DFT results

CaHgO$_2$ (No. 194) was studied in r²SCAN, where its lowest Γ-point phonon frequency excluding acoustic modes (imaginary reported as negative) equals 18.69 cm-1, its average high-frequency dielectric constant equals 3.920, its directionally averaged long-wavelength refractive index equals 1.980 and its linear birefringence (e-ray index minus o-ray index) equals 0.284.